First-principles data

Within r2SCAN+U, V$_2$ZnO$_4$ (Cm) is found to have an electrons per atom (filled shells, Zn 3d) of 9.9, a band centre from the valence band top (filled shells, Zn 3d) of -6.02 eV, an electrons per atom (filled shells, V 3d) of 3.1, a band centre from the valence band top (filled shells, V 3d) of -2.55 eV, an electrons per atom (filled shells, O 2p) of 5.1 and a band centre from the valence band top (filled shells, O 2p) of -4.66 eV.

Within r2SCAN, Pt$_3$Fe$_5$ (Cmmm) is found to have an electrons per atom (filled shells, Fe 3d) of 6.6, a band centre from the Fermi level (filled shells, Fe 3d) of -3.08 eV, an electrons per atom (filled shells, Pt 5d) of 9.1 and a band centre from the Fermi level (filled shells, Pt 5d) of -3.86 eV.